DFT results

Q: What does HSE06 on r²SCAN+rVV10 geometries give for Pca2₁ ZrO2 with 12.5% Sc on cation sites, compensated by vacancies on 3.12% of O sites (unstressed, one Zr28Sc4O62 SQS, +P to −P along the lowest unconstrained path located, 32 f.u. switched) (remark: not checked against measurements; the polar phase is strongly distorted)?
A: The switching barrier Eb is 10.4 meV per formula unit.

Q: What does DFT (PBEsol) give for Pca2₁ HfO2 with 6.25% Ni on cation sites, compensated by vacancies on 3.12% of O sites (zero stress, single Hf30Ni2O62 SQS cell, homogeneous polarization switching with polar and spacer layers interchanged) (remark: not checked against measurements; another path to the same state is lower)?
A: The switching barrier Eb is 109.5 meV per formula unit.

Task: estimate the DFT (PBEsol) result for wurtzite ZnO with Cd on 8.33% of the cation sites (stress-free, one quasi-random Zn44Cd4O48 cell, lowest unconstrained path found for polarization reversal in 48 formula units) (remark: not checked against measurements).
Answer: switching barrier Eb 55.2 meV per formula unit

Task: estimate the r²SCAN+rVV10 result for wurtzite Al0.75Sc0.25N with La on 16.7% of the cation sites ((0001) film at -3% biaxial strain, one quasi-random Al28Sc12La8N48 cell, lowest unconstrained path found for polarization reversal in 48 formula units) (remark: not checked against measurements; the path passes a structure below both polar states; the saddle is unconfirmed).
Answer: switching barrier Eb 17.8 meV per formula unit

Task: estimate the r²SCAN+rVV10 result for Pca2₁ Hf0.5Zr0.5O2 with 6.25% Gd on cation sites, compensated by vacancies on 1.56% of O sites ((111) film, +2% biaxial strain, Hf15Zr15Gd2O63 SQS cell, homogeneous polarization switching via Pbcm with O crossing the cation planes) (remark: not checked against measurements).
Answer: switching barrier Eb 155.6 meV per formula unit, ΔE(reversed − initial), same dopant site occupancy -1.9 meV per formula unit, ½ΔP on switching, c-axis component 69.7 μC/cm² and out-of-plane component of the spontaneous polarization (Ps) 39.6 μC/cm²

Q: What does DFT-LDA give for Pca2₁ ZrO2 with 6.25% Y on cation sites, compensated by vacancies on 1.56% of O sites ((001) film with εxx = εyy = 0% in the film plane, one Zr30Y2O63 SQS supercell, homogeneous reversal, former spacer layers carrying the polarization afterwards and former polar layers acting as spacers) (remark: not checked against measurements)?
A: The switching barrier Eb is 31.1 meV per formula unit, the ΔE(reversed − initial), same dopant site occupancy is 17.7 meV per formula unit and the ½ΔP on switching, c-axis component is 49.9 μC/cm².

Task: estimate the r²SCAN+rVV10 result for Pca2₁ HfO2 with 3.12% Sr on cation sites, compensated by vacancies on 1.56% of O sites ((001) film with εxx = εyy = +1% in the film plane, one Hf31SrO63 SQS supercell, homogeneous reversal, former spacer layers carrying the polarization afterwards and former polar layers acting as spacers) (remark: not checked against measurements).
Answer: switching barrier Eb 38.3 meV per formula unit, ΔE(reversed − initial), same dopant site occupancy 17.8 meV per formula unit and ½ΔP on switching, c-axis component 46.3 μC/cm²

Task: estimate the DFT (PBEsol) result for Pca2₁ ZrO2 with 12.5% In on cation sites, compensated by vacancies on 3.12% of O sites (0 GPa, one Zr28In4O62 quasirandom supercell, spatially uniform +P to −P switching, tetragonal pathway) (remark: not checked against measurements).
Answer: switching barrier Eb 30.7 meV per formula unit, ΔE(reversed − initial), same dopant site occupancy 28.1 meV per formula unit and ½ΔP on switching, c-axis component 41.5 μC/cm²

Q: What does DFT (PBEsol) give for Hf0.5Zr0.5O2:Si (Pca2₁, Si on 6.25% of cation sites) ((111) film, 0% biaxial strain, Hf15Zr15Si2O64 SQS cell, homogeneous polarization switching via Pbcm with O crossing the cation planes) (remark: not checked against measurements)?
A: The switching barrier Eb is 185.2 meV per formula unit, the ΔE(reversed − initial), same dopant site occupancy is -1.5 meV per formula unit and the ½ΔP on switching, c-axis component is 80.0 μC/cm².

Q: What does DFT (PBEsol) give for w-ZnO:Mg with Mg at 50% of cation sites, located in every other (0001) cation plane (stress-free Zn24Mg24O48 supercell, lowest-barrier unconstrained polarization reversal pathway found in 48 f.u.) (remark: not checked against measurements; its saddle is one of uniform reversal)?
A: The switching barrier Eb is 35.5 meV per formula unit.

Q: What does DFT (PBEsol) give for polar o-phase (Pca21) Hf0.5Zr0.5O2 containing uncompensated O vacancies at a site concentration of 1.56% ((001) film with εxx = εyy = -2% in the film plane, one Hf16Zr16O63 SQS supercell, homogeneous reversal, former spacer layers carrying the polarization afterwards and former polar layers acting as spacers) (remark: not checked against measurements)?
A: The switching barrier Eb is 58.7 meV per formula unit, the ΔE(reversed − initial), same dopant site occupancy is 6.0 meV per formula unit and the ½ΔP on switching, c-axis component is 60.9 μC/cm².

Task: estimate the r²SCAN+rVV10 result for Hf0.5Zr0.5O2:Ge (Pca2₁, Ge on 6.25% of cation sites) ((001) epitaxial film, -1% biaxial strain, alloy modeled by one Hf15Zr15Ge2O64 SQS, polarization reversal of 32 formula units along the lowest path found without constraints) (remark: not checked against measurements).
Answer: switching barrier Eb 19.4 meV per formula unit

Q: What does DFT (PBEsol) give for wurtzite AlN alloyed with Y at 16.7% of the cation sites ((0001) film, 0% biaxial strain, Al40Y8N48 SQS cell, homogeneous polarization switching via the h-BN-like structure) (remark: not checked against measurements)?
A: The switching barrier Eb is 355.3 meV per formula unit and the ΔE(reversed − initial), same dopant site occupancy is 4.5 meV per formula unit.

Task: estimate the HSE06 on r²SCAN+rVV10 geometries result for polar orthorhombic (Pca21) ZrO2 with In on 3.12% of the cation sites and Nb on 3.12% of the cation sites (zero stress, single Zr30InNbO64 SQS cell, homogeneous polarization switching with polar and spacer layers interchanged) (remark: not checked against measurements; the band's highest image may be no saddle; may be too low, as this method's own top may lie elsewhere; another path to the same state is lower).
Answer: switching barrier Eb 29.7 meV per formula unit

Task: estimate the DFT-LDA result for polar o-ZrO2 co-doped with cation-site Y (3.12%) and anion-site F (1.56%) (zero stress, single Zr31YO63F SQS cell, homogeneous polarization switching with polar and spacer layers interchanged) (remark: not checked against measurements).
Answer: switching barrier Eb 46.1 meV per formula unit, ΔE(reversed − initial), same dopant site occupancy 16.9 meV per formula unit and ½ΔP on switching, c-axis component 54.9 μC/cm²

Task: estimate the DFT (PBEsol) result for Hf0.5Zr0.5O2:Ce (Pca2₁, Ce on 6.25% of cation sites) ((111) epitaxial film, 0% biaxial strain, alloy modeled by one Hf15Zr15Ce2O64 SQS, polarization reversal of 32 formula units along the lowest path found without constraints) (remark: not checked against measurements).
Answer: switching barrier Eb 44.3 meV per formula unit